Q: What does r2SCAN with HSE06's shift give for SiZnOx glass (Si:Zn = 60:40) (remark: a learned potential made the glass)?
A: The refractive index at 633 nm is 1.594.

Q: What does r2SCAN with HSE06's shift give for InSiOx glass (In:Si = 83:17) (remark: a learned potential made the glass)?
A: The refractive index at 633 nm is 2.011.

Task: estimate the r2SCAN with HSE06's shift result for InZnHfSnOx glass (In:Zn:Hf:Sn = 44:30:20:6) (remark: a learned potential made the glass).
Answer: refractive index at 633 nm 2.078

Q: What does r2SCAN with HSE06's shift give for ZnAlOx glass (Zn:Al = 71:29) (remark: a learned potential made the glass)?
A: The refractive index at 633 nm is 1.886.

Q: What does r2SCAN with HSE06's shift give for Si:H glass (18 at.% H, ρ = 2.229 g/cm³) (remark: a learned potential made the glass; this method failed a lab check: refractive index)?
A: The refractive index at 633 nm is 4.025.

Q: What does r2SCAN with HSE06's shift give for ZnHfInOx glass (Zn:Hf:In = 66:25:9) (remark: a learned potential made the glass)?
A: The refractive index at 633 nm is 2.045.

Q: What does r2SCAN with HSE06's shift give for amorphous Zn56In39Ga5 oxide (remark: a learned potential made the glass)?
A: The refractive index at 633 nm is 2.144.

Q: What does r2SCAN with HSE06's shift give for ZnSiOx glass (Zn:Si = 80:20) (remark: a learned potential made the glass)?
A: The refractive index at 633 nm is 1.880.